Calculated properties

1. intermediate formed during Ta–O scission of the Ta$_{2}$O$_{5}$ model cluster TaO(OH)$_{2}$-OTaO(OH)$_{2}$ by aqueous HBr, 3 further explicit waters, etchant at 1 mol/L, its parts already together, a path on which the metal first binds the new group; at this point: with the bond whole and a new group other than water on the metal: B3LYP-D4/C-PCM ∠(new ligand–central atom–leaving group) 89 degrees
2. intermediate in the aqueous cleavage of the Si-O bond of Si(OSiH3)2(CH3)-OSiH3 (a cluster model of a low-k organosilicate) by HF2⁻ with NH4⁺, 3 further explicit waters, etchant at 1 mol/L, its parts already together, associative path; at this point: adduct: B3LYP-D4/C-PCM ∠(new ligand–central atom–leaving group) 175 degrees
3. the first intermediate in the aqueous cleavage of the Ta-O bond of TaO(OH)2-OTaO(OH)2 (a cluster model of Ta2O5) by HF2⁻ with NH4⁺, 3 further explicit waters, etchant at 1 mol/L, its parts already together, a path on which the metal first binds the new group; at this point: with the bond whole and a new group other than water on the metal: B3LYP-D4/C-PCM ∠(new ligand–central atom–leaving group) 85 degrees